atomic O adsorbed on Ru(10-15) precovered with 1.2 dmpd per nm², 1.69 nm² cell, dmpd: 2,4-dimethylpentadienyl / optB88-vdW//rev-vdW-DF2 (remark: the same calculation in rev-vdW-DF2 missed its lab check on clean surfaces; the clean surface's cell may differ in width) / change in adsorption energy from the clean surface (positive if weaker) -0.04 eV
amorphous SiO$_2$ with 4.1 OH/nm², band of the O-H stretch of hydrogen-bonded OH bonded to Si (the 3rd highest in wavenumber of 3 such; one mode per cell) at the reacting site after the step O-H* + SiMe3(OMe) → O-SiMe2(OMe)* + CH4, cell covering 1.5 square nanometres / PBEsol (remark: not checked against measurements; one small patch, and a learned potential made the glass; the product may have lower forms) / infrared intensity (per cell, field normal to the surface) 120 km/mol
amorphous mixed oxide of indium, gallium and zinc in the atomic proportions 1:4:1, O atom (of a hydroxyl; neighbours Ga at 1.93 Å (which has 5 O), In at 2.30 Å (6 O); H at 0.967 Å; 0.97 Å from the defect) at interstitial H (charge +1; as a hydroxyl; nearest metals Ga at 2.4 Å, In at 2.8 Å, Ga at 2.8 Å, Ga at 3.0 Å and In at 3.1 Å) / LAK on r2SCAN geometries (remark: such values missed their lab check; a learned potential made the glass; the sign means little, as η is near 1) / quadrupole coupling C_Q of ¹⁷O 7.31 MHz / field-gradient asymmetry η 0.90
wurtzite AlN, pair made of a nitrogen vacancy defect and a sulfur-for-nitrogen substitution, charge -1, spin 1/2, about C1 symmetry, nucleus: Al with 4 N at 1.86 to 1.90 Å, 6.07 Å from the atom with the most spin / r2SCAN on HSE06 geometries (remark: the isotropic part lacks core polarization) / isotropic ²⁷Al hyperfine coupling a 24.9 MHz / axial ²⁷Al hyperfine coupling b (A∥ = a + 2b) 1.64 MHz
alpha-Al$_2$O$_3$, pair made of a hafnium-for-aluminum substitution and a carbon-for-aluminum substitution, charge +1, spin 1/2, about C3 symmetry, nucleus: O with 1 C at 1.39 Å and 3 Al at 1.96 to 2.21 Å, 1.39 Å from the atom with the most spin, mean of 3 alike / r2SCAN on HSE06 geometries (remark: this charge is never the stable one; in a test radical the isotropic part was over 25% off the all-electron value) / isotropic ¹⁷O hyperfine coupling a -42.9 MHz / axial ¹⁷O hyperfine coupling b (A∥ = a + 2b) -12.6 MHz
wurtzite GaN, pair made of a phosphorus-for-nitrogen substitution and a beryllium-for-gallium substitution, charge 0, Cs symmetry, local vibrational mode: the 2nd highest of 6, mostly of atoms other than the defect's Be, in a phonon gap / r2SCAN / share of the mode's kinetic energy (on a P 2.22 Å from the defect's Be) 0.66 / share of the mode's kinetic energy (on a nearby Ga, the higher in share of 2 such) 0.12 / share of the mode's kinetic energy (on a nearby Ga, the lower in share of 2 such) 0.06 / share of the mode's kinetic energy (on an N 1.74 Å from the defect's Be) 0.04 / share of the mode's kinetic energy (on an N 1.73 Å from the defect's Be) 0.02
AbA-BcB-AbA-CaC-AcA-stacked 5-layer MoS$_2$, registry given bottom first, anions in caps / optB86b-vdW (remark: not checked against measurements; this method probably binds layers somewhat too strongly) / interlayer binding energy (per interface) 25.26 meV/Å²
one Xe atom on free-standing monolayer h-BN with a 13-atom hole (the three rings about one B) whose 9 rim atoms each carry one H / rev-vdW-DF2 on r2SCAN+rVV10 geometries (remark: r2SCAN+rVV10 missed its lab check on the few such cases measured) / adsorption energy (in its physisorption well, negative if bound) -0.181 eV